DFT results

We ran r²SCAN on the (510) surface of TiTa3Nb in C2/m (ending in TiTa3Nb over TiTa3Nb) and found that its scalar surface stress ½ Tr f (positive if tensile) is 2.0 N/m.
We ran r2SCAN+rVV10 on the (010) surface plane of RbAuSe in Cmcm, orthorhombic (top layer Se, then Rb) and found that its scalar surface stress ½ Tr f (positive if tensile) is 0.2 N/m.